{"formula": "CaLa₆Y", "sg": "P4/mmm", "xc": "r²SCAN", "log moment slope with log volume": 1.30, "hydrostatic bulk modulus [GPa]": 23.9}